1. KLi2ScSb2 (space group C2/m): GGA-PBEsol volume per atom 25.1 Å³/atom
2. SrRuRhP2 (space group I-4m2), K substituting for Sr, 1 in 5: r²SCAN DOS within ~0.4 eV of E_F 0.269 states/eV per atom